{"formula": "six-coordinate site of α-AlF3(01-12)", "case": "reaction Al(THF)2* + 3 F* → Al vacancy + AlF3(THF)2(g) at a top Al atom (originally bonded to 6 F), surface unit cell of 1.92 nm²", "xc": "RPBE//r2SCAN+rVV10", "remark": "not checked against measurements; a state may be metastable", "energy to desorb the etch product [eV]": 2.32}